Ni3B in Pnma
functional: r2SCAN, quasi-harmonic to first order
average linear CTE at 300 K (r2SCAN): 9.9 ppm/°C
mean α_L (r²SCAN, 300–1000 K): 11.3 ppm/°C
thermodynamic Gruneisen parameter γ_th at T = 300 K from the r2SCAN meta-GGA: 1.87
(∂P/∂T)_V at 300 K (r2SCAN): 7.21 MPa/K